First-principles data

## wurtzite GaN, B-F pair (B(Ga)–F(N)), charge +1, spin 1/2, about C1 symmetry, nucleus: B with 3 N at 1.53 Å, part of the defect, 3.71 Å from the atom with the most spin
r2SCAN on HSE06 geometries results
remark: this charge is never the stable one; in a test radical the isotropic part was over 25% off the all-electron value
isotropic ¹¹B hyperfine coupling a: -0.18 MHz
axial ¹¹B hyperfine coupling b (A∥ = a + 2b): 0.53 MHz

## diamond cubic Si (Fd-3m), Se on Si's site next to Zn on Si's site, charge +1, spin 1/2, about Cs symmetry, nucleus: Si with 3 Si at 2.32 to 2.35 Å and 1 Zn at 2.40 Å, with the most spin, mean of 2 alike
DD-PBE0 on HSE06 geometries results
remark: probably depends on the cell's size
net spin on the atom (in its Voronoi cell): 0.120 electrons

## zinc-blende GaAs, Be-S pair (Be(Ga)–S(As)), charge 0, atom: Be with 1 S at 2.29 Å and 3 As at 2.30 Å, part of the defect
PBEsol ΔSCF on r2SCAN geometries results
remark: such values missed their lab check, which had only other elements; one k-point can split like atoms by about 0.3 eV; less sure, as charge may have moved towards the hole
core-level Be 1s binding-energy shift (relative to Be on Ga's site at charge -1): 0.77 eV

## monoclinic Ga2O3, Ti-O pair (Ti(Ga)–O(i)), net charge 0, electron spin 1/2, host Ga site with 6 bonds to O averaging 2.00 Å, symmetry close to C1
PBEsol on HSE06 geometries results
remark: this charge is never the stable one
net spin on all the Ga atoms: -0.01 electrons
net spin on all the O atoms: 1.02 electrons
net spin on all the Ti atoms: -0.01 electrons

## amorphous 1:1:4 indium-gallium-zinc oxide, In atom (with a share of the trapped electrons; neighbours O at 2.07, 2.12, 2.30 and 2.40 Å; nearest metal In at 2.75 Å; 2.91 Å from the defect) at interstitial H (charge -1; as a hydroxyl; nearest metals Zn at 2.5 Å, In at 2.6 Å, Zn at 2.9 Å, In at 2.9 Å and Zn at 3.4 Å)
HSE06 ΔSCF on r2SCAN geometries results
remark: not checked against measurements; a learned potential made the glass; metals trap two of the electrons, and in HSE06 such forms are almost never as stable as charge +1; includes a lasting rearrangement of the glass; without the cell's charged background, about 0.2 eV higher per unit of positive charge
core-level In 3d binding-energy shift (relative to its element's mean in the defect-free film): -0.23 eV

## N_O defect near the interface between amorphous Al2O3 and the amorphous InGa3Zn2O8 beneath it, site with 2 Ga and 1 In neighbors in amorphous InGa3Zn2O8, 1.1 Å away from interface 1
HSE06 results
remark: one site in one model
net spin moment (charge state 0): 1 μB
length of the N atom's shortest bond, to Ga (charge state 0): 1.919 Å
intrinsic atomic orbital (IAO) charge of the N atom (charge state 0): -0.60 e
largest Hirshfeld spin of one atom, on N (charge state 0): 0.78 μB

## the aqueous oxidation of the Si-Si bond of SiH2(OH)-SiH3 (a cluster model of silicon) by H2O2 with HF, 3 further explicit waters, etchant at 1 mol/L, its parts already together, multistep oxidation
PBE0-D3(BJ)/SMD//B3LYP-D4 results
remark: this method missed its lab check; the change with temperature is unreliable
log10 of the Eyring rate per bond in s⁻¹ (80 °C, 1 mol/L of preassociated etchant): -1.0

## amorphous 1:3:2 indium-gallium-zinc oxide, O atom (bonded to 1 In, 1 Ga and 1 Zn; 3.75 Å from the defect) at interstitial H (charge +1; as a hydroxyl; nearest metals Zn at 2.4 Å, In at 2.5 Å, Zn at 2.6 Å, Ga at 2.8 Å and Zn at 3.5 Å)
LAK on r2SCAN geometries results
remark: such values missed their lab check; a learned potential made the glass
quadrupole coupling C_Q of ¹⁷O: 5.12 MHz

## reaction TiCpCl* → TiCl* + (Cp)* on Si/Ti-terminated Ti5Si3(0001)
optB88-vdW//rev-vdW-DF2 results
remark: this method puts whole depositions too far uphill; the program warned about an electronic state
reaction energy (each species adsorbed separately): 0.31 eV

## gaseous Ru(vtms)(CO)4⁻, doublet, anion of: tetracarbonyl(vinyltrimethylsilane)ruthenium
ωB97X-D3(BJ) results
Hirshfeld charge on the Ru atom: 0.24 e
Hirshfeld charge on the vinyltrimethylsilane ligand: -0.44 e
least positive Hirshfeld charge on one carbonyl ligand: -0.32 e
most positive Hirshfeld charge on one carbonyl ligand: -0.15 e
Hirshfeld spin population on the Ru atom: 0.22
Hirshfeld spin population on the vinyltrimethylsilane ligand: 0.07

## F diffusion along the Σ3(111)[1-10] symmetric tilt GB in fcc Ir
RPBE results
remark: the same calculation in r2SCAN missed its lab check
migration barrier of the pair of substitutional F and a vacancy on Ir sites (along [1-10]): 2.23 eV
migration barrier of the pair of substitutional F and a vacancy on Ir sites (along [11-2]): 2.23 eV
migration barrier of the interstitial F (along [1-10]): 1.04 eV
migration barrier of the interstitial F (along [11-2]): 1.04 eV

## the reaction Al(CH3)BrCl* → Al(CH3)Br* + Cl* on Al-terminated D023-ZrAl3(110)
RPBE//rev-vdW-DF2 results
remark: this method puts whole depositions too far uphill
reaction energy (each species adsorbed separately): -0.08 eV

## NiAl (Pm-3m), Ge randomly substituted for Al, 12% of Al sites, equivalent to 6.1 per 100 total lattice sites
PBEsol results
typical distance from Ge to the nearest Ge: 3.68 Å
typical distance from Ge to the nearest Al: 2.86 Å
typical distance from Ge to the nearest Ni: 2.44 Å
typical distance from Al to the nearest Al: 2.84 Å
typical distance from Al to the nearest Ni: 2.47 Å
typical distance from Ni to the nearest Ni: 2.84 Å

## amorphous ternary oxide containing indium and zinc in a mole ratio of 5 to 1, O atom (bonded to 4 In; 3.94 Å from the defect) at an O vacancy with one H 2.3 Å away (charge -1; as H on metal; the missing O was bonded to 1 In and 2 Zn; the metals nearest to the vacant site are Zn at 1.5 Å, Zn at 1.6 Å, In at 1.8 Å, In at 3.0 Å and In at 3.7 Å)
LAK on r2SCAN geometries results
remark: such values missed their lab check; a learned potential made the glass; it may ionize in a larger cell; metals trap two of the electrons, and in HSE06 such forms are almost never as stable as charge +1
quadrupole coupling C_Q of ¹⁷O: 1.82 MHz

## bilayer of GaSe-type Ga2SSe (S-Ga-Ga-Se from the bottom) on GaS sliding from AbbA BccB to AbbA CaaC stacking, site letters run upward, cations lowercase and anions uppercase, layers constrained to equal in-plane lattice constants
r2SCAN+rVV10 results
remark: not checked against measurements
interlayer binding energy (in AbbA BccB stacking): 15.18 meV/Å²
sliding barrier (out of AbbA BccB stacking): 14.27 meV per unit cell
sliding barrier per area (out of AbbA BccB stacking): 1.259 meV/Å²
sliding barrier (out of AbbA CaaC stacking): 14.09 meV per unit cell

## amorphous 5:1:6 indium-gallium-zinc oxide, O atom (bonded to 2 In and 2 Zn at 2.02 to 2.22 Å), pristine, quenched model 5
HSE06 on r2SCAN geometries results
remark: such values missed their lab check; a learned potential made the glass
quadrupole coupling C_Q of ¹⁷O: -2.01 MHz

## bixbyite In2O3 (Ia-3), Cr dopant on an In site, charge +2, spin 1/2, on the In site with 6 O at a mean 2.19 Å, about C2 symmetry, nucleus: In with 6 O at 2.10 to 2.47 Å, 3.46 Å from the atom with the most spin, mean of 2 alike
DD-PBE0 on HSE06 geometries results
remark: the isotropic part lacks core polarization
isotropic ¹¹⁵In hyperfine coupling a: 36.4 MHz
axial ¹¹⁵In hyperfine coupling b (A∥ = a + 2b): 1.07 MHz

## Si substituting for Mo at the (114)[1-10] symmetric tilt grain boundary in C11b MoSi2, substituting for Mo 1.3 Å from the boundary plane, one antisite atom per 0.81 nm²
r2SCAN results
remark: not checked against measurements; the antisite atom relaxes over 1 Å off that site
segregation energy from a substitutional site in bulk MoSi2 (negative if bound): -1.70 eV

## a Si dangling bond (backed by two Si and one O) with added F near the interface of Al-doped HfO2/SiO2 on Si(001), 0.5 Å into the Si from interface 4, the lower (001) face of Si against SiO2
r2SCAN results
remark: one site in one model; the site was built around H, so may be tight; a lower structure may be missing; not checked against measurements
binding energy (positive if bound) relative to interstitial F 6.6 Å into the Si (Fermi level at the VBM of Si): 3.19 eV
binding energy (positive if bound) relative to interstitial F 6.6 Å into the Si (Fermi level at mid-gap of Si): 3.57 eV
binding energy (positive if bound) relative to interstitial F 6.6 Å into the Si (Fermi level at the CBM of Si): 3.62 eV

## Mo(CH3NCH2) adsorbed on Si-terminated Mo3Si(110) precovered with 17.7 Si per nm², 1.35 nm² cell
rev-vdW-DF2 results
remark: the surface itself rearranges; the search may have missed a lower arrangement of the layer
net Bader charge on the adsorbate: -0.21 e
work function change on adsorption: -0.61 eV
highest harmonic wavenumber of the adsorbate: 3052 cm-1

## amorphous ternary oxide containing indium and gallium in a mole ratio of 1 to 5, O atom (bonded to 4 Ga; to 3 Ga without the defect; 3.78 Å from the defect) at an O vacancy (charge +2; the missing O was bonded to 3 Ga; nearest metals Ga at 2.0 Å, Ga at 2.0 Å, Ga at 2.3 Å, Ga at 2.8 Å and Ga at 3.0 Å)
r2SCAN results
remark: such values missed their lab check; a learned potential made the glass
quadrupole coupling C_Q of ¹⁷O: 4.21 MHz
field-gradient asymmetry η: 0.58

## C-doped InAlP2 (P-4m2, 1.4×10²¹ cm⁻³, 12.5% of In sites substituted), ordered alloy, periodic neutral dopants, undoped r2SCAN lattice, site symmetry m, no SOC
HSE06 on r2SCAN geometries results
remark: not checked against measurements; another form is close in energy, and other methods may prefer it
shift on doping of the lowest level into which the conduction band edge splits (minority spin): -0.750 eV
spectral weight of the lowest level into which the conduction band edge splits (minority spin): 15 %
shift on doping of the second-lowest level into which the conduction band edge splits (minority spin): 0.053 eV
spectral weight of the second-lowest level into which the conduction band edge splits (minority spin): 45 %
shift on doping of the third-lowest level into which the conduction band edge splits (minority spin): 0.152 eV
spectral weight of the third-lowest level into which the conduction band edge splits (minority spin): 10 %

## amorphous SiO2 with a surface OH density of 4.1 nm⁻², band of the bend of OH bonded to Si (mixed with the Si-O stretch of OH bonded to Si; the lower in wavenumber of 2 such; one mode per cell) at the reacting site before the step O-H* + O-Hf(C5H5)(NMe2)2* → (O)2Hf(C5H5)(NMe2)* + HNMe2 (earlier: HfCp(NMe2)3 binds at O-H and loses NMe2 as HNMe2), A_cell = 1.5 nm²
rev-vdW-DF2 results
remark: such values missed their lab check in r2SCAN+rVV10; one small patch, and a learned potential made the glass
harmonic wavenumber: 1047 cm-1

## wurtzite AlN (P63mc), Hf on Al's site next to Y on Al's site, in its lowest form at each charge
DD-r2SCAN results
remark: not checked against measurements
relaxation volume (charge -1, Fermi level at the valence band top): 22.9 Å³
relaxation volume (charge -1, Fermi level at the conduction band bottom): 15.9 Å³
slope of the formation energy with tensile biaxial strain in the (001) plane (charge -1, Fermi level at the valence band top): -710 meV/%
slope of the formation energy with tensile strain under uniaxial stress along [100] (charge -1, Fermi level at the valence band top, minimum over orientations): -258 meV/%
slope of the formation energy with tensile strain under uniaxial stress along [100] (charge -1, Fermi level at the valence band top, maximum over orientations): -250 meV/%